DFT results

- Ag 3-atom cluster on α-cristobalite SiO2(101) with 4.9 F per square nanometre, unreacted with the surface: rev-vdW-DF2 (remark: the same calculation in r2SCAN+rVV10 missed its lab check) energy of the heaped or upright form less the flat-lying form 0.02 eV
- a 5-atom Ag cluster on TiN(111), with a full layer of O in the places of the next N, unreacted with the surface: r2SCAN+rVV10 (remark: this method missed its lab check; the flat form may be barely stable, or a saddle; an idealized termination; the flat form isn't level) energy of the heaped or upright form less the flat-lying form -0.35 eV